First-principles data

* bare copper(110), reaction MoO2Cl2 → MoO2Cl* + Cl* at a full inhibitor layer of aniline (bound by aniline → C6H6N* + ½ H2; 3.7 per nm²), less one molecule per cell,, 1.08 nm² supercell: rev-vdW-DF2//r²SCAN+rVV10 (remark: not checked against measurements) reaction energy to the adsorbed products, relative to the separated reactants -2.35 eV
* a-HfO2 slab with 6.7 surface OH per nm², reaction Hf(NMe2)4 → HfC8H24N4(H)* (in which the surface's O-H bond parts, with what it took from the surface in brackets; Hf(NMe2)4 = tetrakis(dimethylamido)hafnium) at a full inhibitor layer of (3-aminopropyl)triethoxysilane (bound by APTES + H* → SiC7H18NO2* + C2H6O; 1.7 per nm²), less one molecule per cell,, 1.19 nm² periodic slab, gas held at 10 Pa: transition-state theory on optB88-vdW//r²SCAN+rVV10 (remark: not checked against measurements; from a constrained structure, not a true saddle; one patch of a glass that a learned potential made; the reference layer relaxed to a lower form; with estimated vibrations) decadic logarithm of the rate coefficient in s⁻¹ for reaction out of the adsorbed state at 250 °C 9.4
* bare W(110), tetrakis(ethylmethylamido)hafnium adsorbed on a full inhibitor layer of aniline (bound by aniline → C6H6N* + ½ H2; 2.7 per nm²), 1.48 nm² cell: optB88-vdW//r²SCAN+rVV10 (remark: not checked against measurements) adsorption energy of the intact molecule, negative when bound -1.23 eV
* bare ruthenium(0001), reaction C8H17S* + H2 → OctSH + H* at a full inhibitor layer of 1-octanethiol (bound by OctSH → C8H17S* + ½ H2; 5.7 per nm²), 1.57 nm² supercell: optB88-vdW//r²SCAN+rVV10 (remark: r2SCAN+rVV10 missed its lab check on layers' densities and losses; a lower path may exist) transition-state energy relative to the separated reactants 0.84 eV, largest Ea from a path minimum 1.31 eV
* bare (100) face of TiN, reaction Ru(cymene)(chd) → Ru(chd)* + cymene* (Ru(cymene)(chd) = (1,3-cyclohexadiene)(p-cymene)ruthenium) at a full inhibitor layer of acetylacetone (enol) (bound by Hacac → C5H7O2* + ½ H2; 3.4 per nm²), less one molecule per cell,, 1.78 nm² supercell: rev-vdW-DF2//r²SCAN+rVV10 (remark: not checked against measurements; from a constrained structure, not a true saddle) transition-state energy relative to the separated reactants 4.89 eV, ΔETS, inhibited minus uninhibited surface, each at its best site 4.86 eV
* hydroxylated monoclinic ZrO2(-111), with 4.5 bridging OH per nm², carrying the product of Mo(PhEt)2 → Mo(PhEt)* + PhEt, H2 adsorbed, 1.33 nm² cell: transition-state theory on ωB97M-V//r²SCAN+rVV10 (remark: not checked against measurements; the precursor's own reaction is doubtful) Arrhenius E_des for intact molecular desorption at 250 °C 0.10 eV, log10 k_des (k_des in s⁻¹) for desorption of the intact molecule at 150 °C 12.6, log10 k_des (k_des in s⁻¹) for desorption of the intact molecule at 250 °C 12.9, log10 k_des (k_des in s⁻¹) for desorption of the intact molecule at 350 °C 13.0, log10 k_des (k_des in s⁻¹) for desorption of the intact molecule at 450 °C 13.1
* Si(100)-(2×1), with one H on each dimer atom, reaction Si-H* + NiCp2 → Si-Ni(C5H5)* + CpH (NiCp2 = bis(cyclopentadienyl)nickel), 1.18 nm² cell, gas at 10 Pa: transition-state theory on rev-vdW-DF2//r²SCAN+rVV10 (remark: this method missed its lab check on sticking probabilities; a spin crossing wasn't calculated; its electronic state is in doubt) Arrhenius activation energy of the surface reaction starting from the adsorbed state at 250 °C 0.72 eV, decadic logarithm of the rate coefficient in s⁻¹ for reaction out of the adsorbed state at 250 °C 4.4, base-10 logarithm of the reverse rate coefficient in s⁻¹ at 250 °C 7.6, decadic logarithm of the reaction probability per incident molecule at 250 °C -8.1
* Si0.5Ge0.5(100), with OH on each dimer's Si and H on its Ge, on alternate sides of the row, reaction Ge-H* + Ru(EtCp)2 → Ge-Ru(EtCp)* + EtCpH (Ru(EtCp)2 = bis(ethylcyclopentadienyl)ruthenium) at a full inhibitor layer of (dimethylamino)trimethylsilane (bound by SiMe3(NMe2) + H* → SiC3H9* + C2H7N; 3.3 per nm²), 1.22 nm² cell, gas at 10 Pa: transition-state theory on r²SCAN+rVV10 (remark: not checked against measurements; a structure isn't fully relaxed; from a constrained structure, not a true saddle; one random arrangement of the alloy; with estimated vibrations) Arrhenius activation energy of the surface reaction starting from the adsorbed state at 250 °C 6.65 eV, base-10 logarithm of the Arrhenius A factor for reaction from the adsorbed precursor state in s⁻¹ at 250 °C 13.5, decadic logarithm of the rate coefficient in s⁻¹ for reaction out of the adsorbed state at 250 °C -50.6, decadic logarithm of the reaction probability per incident molecule at 250 °C -64.4
* unpassivated (010)-oriented NiSi (Pnma axes, with b the smallest lattice constant), reaction Ru(EtCp)2 → Ru(EtCp)* + EtCp* (Ru(EtCp)2 = bis(ethylcyclopentadienyl)ruthenium), 1.13 nm² supercell: r²SCAN+rVV10 (remark: crowded by its periodic images; the slab has a lower form) QTAIM charge of the reacting Ru atom at the transition state -0.02 e
* a-Si3N4 with an areal density of 4.3 per nm² for NH2 and 4.3 per nm² for NH, reaction N-H* + Ru(EtCp)2 → N-Ru(EtCp)* + EtCpH (Ru(EtCp)2 = bis(ethylcyclopentadienyl)ruthenium) at a full inhibitor layer of (3-aminopropyl)triethoxysilane (bound by APTES → SiC9H22NO3* + H*; 1.7 per nm²), less one molecule per cell,, 1.16 nm² supercell: r²SCAN+rVV10 (remark: an unconfirmed saddle; one patch of a glass that a learned potential made; the slab has a lower form) QTAIM charge of the reacting N atom at the transition state -1.63 e, QTAIM charge of the reacting H atom at the transition state 0.29 e, QTAIM charge of the reacting Ru atom at the transition state 0.81 e, QTAIM charge of the reacting C atom at the transition state -0.16 e
* Ge(100)-(2×1), with one H on each dimer atom, reaction Ge-H* + MoF6 → Ge-F* + MoHF5, 1.28 nm² cell: rev-vdW-DF2//r²SCAN+rVV10 (remark: not checked against measurements) reaction energy to the adsorbed products, relative to the separated reactants 0.25 eV, overall reaction energy, separated reactants to separated products 0.90 eV, energy required to desorb the gaseous product 0.65 eV
* θ-TaN(0001) with a complete NH layer occupying the sites of the next N layer, reaction N-H* + MoO2Cl2 → N-MoO2Cl* + HCl, 0.89 nm² periodic slab, gas held at 10 Pa: transition-state theory on rev-vdW-DF2//r²SCAN+rVV10 (remark: this method missed its lab check on sticking probabilities; its electronic state is in doubt; with estimated vibrations) decadic logarithm of the reaction probability per incident molecule at 250 °C -7.8